Calculations on Cu₄Ag₃ in R3̄m, rhombohedral with r2SCAN+SOC (remark: doubtful: it includes the strain energy of another functional's geometry) yield an E_form of 0.11 eV per atom.
Calculations on Ti₃Br₂Cl₄ in P1, triclinic with LDA (remark: doubtful: it includes the strain energy of another functional's geometry) yield an E_form of -1.82 eV per atom.
With HSE06, we obtain for Cd4As7P in P1 an E_form of -0.16 eV per atom.
With optB88-vdW, we obtain for Ta2Si3C5 in Cm (remark: doubtful: it includes the strain energy of another functional's geometry) an E_form of 0.00 eV per atom.
With r2SCAN, we obtain for AlIn₅As₃Sb₃ in Amm2, orthorhombic (remark: doubtful: it includes the strain energy of another functional's geometry) an E_form of -0.03 eV per atom.
With OFR2, we obtain for C40 VSi2 in P6222 (remark: doubtful: it includes the strain energy of another functional's geometry) an E_form of -0.44 eV per atom. Experiment gives VSi2 (P6222) a formation enthalpy of -125.52 kJ/mol (298 K).
Calculations on Mo3CrC4 in Imm2 with LDA (remark: doubtful: it includes the strain energy of another functional's geometry) yield an E_form of -0.14 eV per atom.
With vdW-DF3-opt1, we obtain for Al₅CuY₃ in P6̄2m, hexagonal (remark: doubtful: it includes the strain energy of another functional's geometry) an E_form of -0.54 eV per atom.
With LDA, we obtain for Bi₂Sn₂Ca in R3̄m, rhombohedral (remark: doubtful: it includes the strain energy of another functional's geometry) an E_form of -0.30 eV per atom.
Calculations on Cr2Sn3Si in C2 with PET-OMat-S (machine-learned potential) (remark: not the ground state; doubtful: it relaxed to a cell whose proportions differ from the given one's by over 8%) yield an E_form of 0.37 eV per atom.
With r2SCAN+SOC, we obtain for BaCaIrZn6 in P3m1 an E_form of -0.21 eV per atom.
With PBEsol, we obtain for ordered Al₀.₂₅In₀.₇₅O in Amm2, orthorhombic an E_form of -1.67 eV per atom.
With MACE-MPA-0 (machine-learned potential), we obtain for LuYO₃ in Pnma, orthorhombic an E_form of -3.72 eV per atom.
Calculations on CsAuClF2 in C2/m with PBEsol yield an E_form of -1.53 eV per atom.
Calculations on InAl3P2Sb2 in P3m1 with HSE06 yield an E_form of -0.35 eV per atom.
Calculations on Pt7AlGe2 in I4/mmm with PBEsol yield an E_form of -0.51 eV per atom.
Calculations on CuRu₃Ta₂Ti₂ in R3m, rhombohedral with r2SCAN+D3(BJ)-ATM (remark: doubtful: it includes the strain energy of another functional's geometry) yield an E_form of -0.44 eV per atom.
Calculations on Zr2TiRh3 in Immm with HSE06 (remark: doubtful: it includes the strain energy of another functional's geometry) yield an E_form of -1.03 eV per atom.
With GAM, we obtain for PtNi₂F₈ in C2/m, monoclinic (remark: not the ground state; doubtful: it includes the strain energy of another functional's geometry) an E_form of -1.53 eV per atom.
With PBEsol, we obtain for Ni₃La₂Si₂ in C2/m, monoclinic an E_form of -0.65 eV per atom.
Calculations on Co₅MoCr₂ in Cmmm, orthorhombic with SCAN+rVV10 (remark: doubtful: it includes the strain energy of another functional's geometry) yield an E_form of 0.30 eV per atom.
With r2SCAN, we obtain for Zr₃Hf₂N₄ in P3̄m1, trigonal an E_form of -1.74 eV per atom.
With OFR2, we obtain for Sr2As3P3 in Cm (remark: doubtful: it includes the strain energy of another functional's geometry) an E_form of -0.67 eV per atom.
With r2SCAN+SOC, we obtain for Al₄Nb₇TiC₄ in P3m1, trigonal an E_form of -0.66 eV per atom.